Mg<sub>2</sub>Zn<sub>5</sub>STe<sub>6</sub> (No. 160), neutral S-on-Te antisite (site 1 of 6), 42-atom cell
functional: hybrid DFT (HSE06)
average outward displacement of the defect's nearest neighbors: -0.260 Å

ZrCd3 (Pm-3m)
functional: DFT (r2SCAN)
lattice constant a: 4.387 Å
mass density: 8.428 g/cm3
mean nearest-neighbour distance: 3.102 Å
minimum nearest-neighbour distance: 3.102 Å